Computed values

When tetragonal CuIn₂BiSe₂ in I-4m2 is calculated with r2SCAN meta-GGA, the volume is 28.9 Å3/atom.